DFT results

Formula & Symmetry & Method & Formation enthalpy [eV per atom] \\
\hline
CaYSi$_{4}$ & No. 119 & DFT (r2SCAN) & -0.5 \\
scheelite-type NaBiW$_{2}$O$_{8}$ & No. 82 & r2SCAN+rVV10 & -2.2 \\